{"compound": "SnUTe4", "space_group": "No. 36", "method": "r2SCAN+rVV10 shifted to the HSE06 gap", "n(0)": 3.89, "optical dielectric constant": 15.1, "refractive index at a wavelength of 589 nm": 4.44, "long-wavelength birefringence": 1.023, "birefringence at 589 nm": 1.816, "direct absorption onset at α = 1 μm⁻¹ [eV]": 1.22}